Computed values

TiSnPb2O6 (R3m) was studied in PBE0, where its calculated band gap equals 4.66 eV.

InAlO3 (P63/mmc) (at 4.5 GPa) was studied in HSE06@PBE, where its calculated band gap equals 4.17 eV.

MnTe (I-4m2) was studied in SCAN, where its calculated band gap equals 1.85 eV. When MnTe (P63/mmc) is measured, the band gap is 1.3 eV (approximate).

Within PBE, HfZrTiO6 (P3m1) is found to have a calculated band gap of 1.93 eV.